crystal  symmetry  functional  result
InZr4S8  R-3m  r²SCAN+rVV10  unscreened free-electron (Drude) plasma energy 1.98 eV; minimum unscreened plasma energy over polarizations 0.83 eV; lowest plasmon frequency 18.58 eV; solar-weighted absorptance of an optically thick sample 71 %; light transmittance τ_v of a 10 nm layer 57 %; energy width ΔE of the hyperbolic window 0.12 eV
Sc3Ni2RhSn3  P-62m  r²SCAN  unscreened free-electron (Drude) plasma energy 2.99 eV; minimum unscreened plasma energy over polarizations 1.22 eV; lowest plasmon frequency 15.28 eV; solar-weighted absorptance of an optically thick sample 48 %; light transmittance τ_v of a 10 nm layer 19 %; energy width ΔE of the hyperbolic window 0.45 eV
Ca3YZr2N6  C2/m  r²SCAN  unscreened free-electron (Drude) plasma energy 2.41 eV; minimum unscreened plasma energy over polarizations 2.31 eV; lowest plasmon frequency 12.93 eV; solar-weighted absorptance of an optically thick sample 71 %; light transmittance τ_v of a 10 nm layer 54 %; energy width ΔE of the hyperbolic window 0.00 eV
orthorhombic N4NbY3  Cmmm  r²SCAN  unscreened free-electron (Drude) plasma energy 4.73 eV; minimum unscreened plasma energy over polarizations 4.31 eV; lowest plasmon frequency 2.05 eV; width of the transparency window above the plasmon 0.28 eV; Q_LSP (−ε′/ε″) at 633 nm 0.50; solar-weighted absorptance of an optically thick sample 49 %
tetragonal AgLa2Sn  P4/mmm  r²SCAN  unscreened free-electron (Drude) plasma energy 3.12 eV; minimum unscreened plasma energy over polarizations 2.89 eV; lowest plasmon frequency 11.40 eV; Q_LSP (−ε′/ε″) at 633 nm 0.13; solar-weighted absorptance of an optically thick sample 46 %; light transmittance τ_v of a 10 nm layer 32 %
rhombohedral Br8La6Te  R-3  r²SCAN+rVV10  unscreened free-electron (Drude) plasma energy 2.71 eV; minimum unscreened plasma energy over polarizations 0.24 eV; lowest plasmon frequency 3.06 eV; width of the transparency window above the plasmon 0.00 eV; Q_LSP (−ε′/ε″) at 633 nm 0.22; solar-weighted absorptance of an optically thick sample 52 %
NiPt  Cmcm  r²SCAN  unscreened free-electron (Drude) plasma energy 5.84 eV; minimum unscreened plasma energy over polarizations 4.98 eV; Q_LSP (−ε′/ε″) at 633 nm 0.31; solar-weighted absorptance of an optically thick sample 30 %; light transmittance τ_v of a 10 nm layer 17 %; energy width ΔE of the hyperbolic window 0.00 eV
tetragonal AsPt2Y5  I4/mcm  r²SCAN  unscreened free-electron (Drude) plasma energy 2.07 eV; lowest plasmon frequency 13.44 eV; Q_LSP (−ε′/ε″) at 633 nm 0.16; solar-weighted absorptance of an optically thick sample 48 %; light transmittance τ_v of a 10 nm layer 39 %; energy width ΔE of the hyperbolic window 0.00 eV
tetragonal Pt9Sc2Y  P4/mmm  r²SCAN  unscreened free-electron (Drude) plasma energy 4.54 eV; minimum unscreened plasma energy over polarizations 4.26 eV; lowest plasmon frequency 21.12 eV; solar-weighted absorptance of an optically thick sample 43 %; light transmittance τ_v of a 10 nm layer 11 %; energy width ΔE of the hyperbolic window 0.00 eV
La6ScSe8  Fm-3m  r²SCAN+rVV10  unscreened free-electron (Drude) plasma energy 3.22 eV; lowest plasmon frequency 1.63 eV; width of the transparency window above the plasmon 0.00 eV; solar-weighted absorptance of an optically thick sample 59 %; light transmittance τ_v of a 10 nm layer 75 %; mean imaginary part of the interband dielectric function from 800 to 2500 nm 5.0
La2BiS  R-3m  r²SCAN+rVV10  unscreened free-electron (Drude) plasma energy 3.22 eV; minimum unscreened plasma energy over polarizations 3.14 eV; lowest plasmon frequency 10.84 eV; solar-weighted absorptance of an optically thick sample 64 %; light transmittance τ_v of a 10 nm layer 46 %; energy width ΔE of the hyperbolic window 0.00 eV
Sr2Pd3Zn4Al  P-4m2  r²SCAN  unscreened free-electron (Drude) plasma energy 5.00 eV; minimum unscreened plasma energy over polarizations 4.21 eV; lowest plasmon frequency 11.28 eV; Q_LSP (−ε′/ε″) at 633 nm 0.99; solar-weighted absorptance of an optically thick sample 28 %; light transmittance τ_v of a 10 nm layer 35 %